First-principles data

Crystal & Space group & System & Theory & Result \\
\hline
tetragonal Mg₅S₄Te & I4̄m2, tetragonal & +2.25% equibiaxial strain in (001) & mBEEF & ΔE vs. the undeformed cell 4.027 meV/atom; average of the two in-plane principal stresses (tension taken as positive) 1.149 GPa \\
orthorhombic InLiSSe & I2₁2₁2₁, orthorhombic & +3% uniaxial strain parallel to [100] & r²SCAN & ΔE vs. the undeformed cell 1.756 meV/atom; applied uniaxial stress (σ > 0 for tension) 0.797 GPa \\
trigonal TlCdCsCl₆ & P312, trigonal & -1.5% equibiaxial strain in (0001) & rev-vdW-DF2 & ΔE vs. the undeformed cell 1.279 meV/atom; average of the two in-plane principal stresses (tension taken as positive) -0.362 GPa \\
Hf2RuCu & Fm-3m & -0.8% uniaxial strain along [110] & PET-OMAD-S (machine-learned potential) & ΔE vs. the undeformed cell 0.427 meV/atom; applied uniaxial stress (σ > 0 for tension) -1.041 GPa \\
hafnium lead carbide MAX phase & - & +0.75% equibiaxial strain in (0001) & PET-MAD-S 1.6 (machine-learned potential) & ΔE vs. the undeformed cell 1.549 meV/atom; average of the two in-plane principal stresses (tension taken as positive) 1.833 GPa \\
akimotoite (magnesium metasilicate) & R3̄, rhombohedral & +4.5% strain along [0001], no Poisson relaxation & r²SCAN & ΔE vs. the undeformed cell 18.82 meV/atom; applied uniaxial stress (σ > 0 for tension) 15.20 GPa \\
Cu2CdGeTe4 & I-42m & +1.6% uniaxial strain along [001] & AM05 & ΔE vs. the undeformed cell 0.811 meV/atom; applied uniaxial stress (σ > 0 for tension) 0.605 GPa \\
3R-tungsten disulfide & - & (0001) plane strained biaxially by +2.4%, remaining dimensions unchanged & rev-vdW-DF2 & ΔE vs. the undeformed cell 17.30 meV/atom; average of the two in-plane principal stresses (tension taken as positive) 6.493 GPa \\
trigonal MgO (magnesium oxide) & P3m1, trigonal & +2.4% shear deformation between [11̄00] and [112̄0] & AM05 & ΔE vs. the undeformed cell 0.919 meV/atom; shear stress 0.975 GPa \\
Ta3In & P4/mmm & +1.2% biaxial strain in the (100) plane & PET-MAD-S 1.6 (machine-learned potential) & ΔE vs. the undeformed cell 3.021 meV/atom; average of the two in-plane principal stresses (tension taken as positive) 2.093 GPa \\
trigonal RhAgRb₂H₆ & P3̄m1, trigonal & -4.5% equibiaxial strain in (0001) & optB88-vdW & ΔE vs. the undeformed cell 11.31 meV/atom; average of the two in-plane principal stresses (tension taken as positive) -2.749 GPa \\
rutile tin dioxide & P4₂/mnm, tetragonal & -1% equibiaxial strain in (100) & PBEsol & ΔE vs. the undeformed cell 2.075 meV/atom; average of the two in-plane principal stresses (tension taken as positive) -2.570 GPa \\